Simulation summary

Formula & Space group & System & Theory & Remark & Result \\
\hline
Mn3Co5RuBi3 & Imm2 & - & r²SCAN & - & average distance between Co and its 8 nearest neighbours 2.665 Å \\
Ba3WO6 & C2/m & - & DD-RSH-CAM & - & calculated band gap 5.30 eV \\
CdB2PbO6 & R-3 & - & GGA-PBEsol & - & bulk modulus B 127 GPa \\
Sr2MgS3 & P-3m1 & - & PET-OMat-S (machine-learned potential) & - & lowest ω_opt(Γ) (< 0 if imaginary) 84.44 cm-1; average κL at room temperature 2.251 W/mK; κph(300 K) perpendicular to the c axis 2.111 W/mK; lattice contribution to the c-axis thermal conductivity at room temperature 2.530 W/mK; mean phonon thermal conductivity κph at room temperature, excluding phonon-isotope scattering 2.260 W/mK \\
BiSeBr & P6_3mc & (0001) plane strained biaxially by +2.25% & LDA & - & lowest ω_opt(Γ) (< 0 if imaginary) 23.14 cm-1 \\
W2RuNi & Pmm2 & - & GGA-PBEsol & - & mean density of states in a window of roughly ±0.2 eV centred on EF 0.894 states/eV per atom; ⟨vF⟩ 3.571 10⁵ m/s \\
AlInGa4P2Sb4 & Cm & - & HSE06 & - & formation energy per atom -0.24 eV per atom \\
NiRu3Co4 & C222 & - & PET-OMat-S (machine-learned potential) & - & G_VRH 116.3 GPa; modulus of elasticity (Hill average) 285.8 GPa; Poisson's ratio νH in the Hill approximation 0.229; polycrystalline P-wave velocity 5.631 km/s; speed of sound (shear waves, polycrystal) 3.339 km/s; Debye temperature (elastic) 482.3 K \\
Ca2PdO4 & Cmmm & - & vdW-DF3-opt1 & without LO-TO splitting & highest optical phonon frequency at Γ 521 cm-1 \\
YNbO4 & P2/c & - & SevenNet-l3i5+D3(BJ) (machine-learned potential) & - & formation energy per atom -3.13 eV per atom \\
P4Se3 & R-3m & - & r2SCAN+rVV10 & - & mean atomic volume 20.6 Å³ per atom \\
Au2In & Fd-3m & - & WC & - & mean atomic volume 20.0 Å³ per atom \\
CaMgPtGaO6 & R3 & - & HSE06 & - & formation energy per atom -1.66 eV per atom \\
SrMgSF2 & P4mm & - & mTASK & doubtful & hole effective mass (harmonic mean over directions) 1.049 m0 \\
V6PtMg & Pm-3 & - & MACE-MPA-0 (machine-learned potential) & - & bulk modulus B 138 GPa \\
ordered MgS0.5Se0.5 & R-3m & (0001) plane strained biaxially by +1% & r²SCAN & - & mean atomic volume 19.2 Å³ per atom \\